First-principles data

Q: What does PBEsol+DMFT give for RuIrO4 (Cmmm)?
A: The largest paramagnetic-state d-shell local moment at long times is 0.362 μB, the maximum instantaneous local moment of a d shell is 1.504 μB and the m*/m$_{band}$ is 1.267.

Q: What does PBEsol+DMFT give for ordered VS0.5Se0.5Te (R3m, No. 160)?
A: The largest paramagnetic-state d-shell local moment at long times is 0.749 μB, the maximum instantaneous local moment of a d shell is 1.978 μB and the m*/m$_{band}$ is 1.729.

Task: estimate the PBEsol+DMFT result for NbW$_{2}$B$_{6}$ (R-3m).
Answer: largest paramagnetic-state d-shell local moment at long times 0.039 μB, maximum instantaneous local moment of a d shell 1.672 μB and m*/m$_{band}$ 1.021

Q: What does PBEsol+DMFT give for Mg$_{4}$NiZn$_{3}$ (P4/mmm)?
A: The largest paramagnetic-state d-shell local moment at long times is 0.065 μB, the maximum instantaneous local moment of a d shell is 0.865 μB and the m*/m$_{band}$ is 1.096.

Q: What does PBEsol+DMFT give for NbVW$_{2}$ (Fm-3m)?
A: The largest paramagnetic-state d-shell local moment at long times is 0.117 μB, the maximum instantaneous local moment of a d shell is 1.809 μB and the m*/m$_{band}$ is 1.079.

Q: What does PBEsol+DMFT give for 2H-niobium disulfide (P6$_{3}$/mmc) (under uniaxial strain of +2% in the [11-20] direction)?
A: The largest paramagnetic-state d-shell local moment at long times is 0.254 μB, the maximum instantaneous local moment of a d shell is 1.692 μB and the m*/m$_{band}$ is 1.177.

Task: estimate the PBEsol+DMFT result for HfNbSi (Ima2).
Answer: largest paramagnetic-state d-shell local moment at long times 0.078 μB, maximum instantaneous local moment of a d shell 1.739 μB and m*/m$_{band}$ 1.061

Task: estimate the PBEsol+DMFT result for NiCu2 (P-3m1) (+0.75% uniaxial strain along [11-20]).
Answer: largest paramagnetic-state d-shell local moment at long times 0.200 μB, maximum instantaneous local moment of a d shell 1.000 μB and m*/m$_{band}$ 1.744

Task: estimate the PBEsol+DMFT result for TaVSi$_{2}$P$_{2}$ (P4mm).
Answer: largest paramagnetic-state d-shell local moment at long times 0.107 μB, maximum instantaneous local moment of a d shell 1.782 μB and m*/m$_{band}$ 1.096

Q: What does PBEsol+DMFT give for RhSn2 (I4/mcm) (+2% biaxial strain in the (001) plane)?
A: The largest paramagnetic-state d-shell local moment at long times is 0.031 μB, the maximum instantaneous local moment of a d shell is 1.166 μB and the m*/m$_{band}$ is 1.065.

Q: What does PBEsol+DMFT give for Mo2VN3 (Amm2)?
A: The largest paramagnetic-state d-shell local moment at long times is 0.112 μB, the maximum instantaneous local moment of a d shell is 1.683 μB and the m*/m$_{band}$ is 1.147.

Task: estimate the PBEsol+DMFT result for TiNi$_{2}$Al$_{3}$ (P4/mmm).
Answer: largest paramagnetic-state d-shell local moment at long times 0.292 μB, maximum instantaneous local moment of a d shell 1.660 μB and m*/m$_{band}$ 1.238

Q: What does PBEsol+DMFT give for NbTe2 (R3m)?
A: The largest paramagnetic-state d-shell local moment at long times is 0.304 μB, the maximum instantaneous local moment of a d shell is 1.761 μB and the m*/m$_{band}$ is 1.197.

Task: estimate the PBEsol+DMFT result for KRhO2 (R-3m).
Answer: largest paramagnetic-state d-shell local moment at long times 0.000 μB and maximum instantaneous local moment of a d shell 1.012 μB

Task: estimate the PBEsol+DMFT result for Ti2FeIr2PdAl2 (P-4m2) (+1% biaxial strain in the (001) plane).
Answer: largest paramagnetic-state d-shell local moment at long times 0.700 μB, maximum instantaneous local moment of a d shell 1.798 μB and m*/m$_{band}$ 1.616

Task: estimate the PBEsol+DMFT result for ordered Cd<sub>0.5</sub>Hg<sub>0.5</sub>MnTe<sub>2</sub> (P3m1, no. 156) (fixed CdHgZn<sub>2</sub>Te<sub>4</sub> cell).
Answer: largest paramagnetic-state d-shell local moment at long times 4.802 μB and maximum instantaneous local moment of a d shell 4.823 μB